Simulation summary

- C dangling bond (backed by three Si) with added OH near the interface of SiO2 on the polar faces of 4H-SiC, 1.0 Å into the 4H-SiC from its (000-1) carbon-face interface with SiO₂ (interface 2): HISS (remark: one site in one model; shallow levels aren't counted; a lower structure may be missing) charge state stable throughout the bandgap of 4H-SiC 0.00 e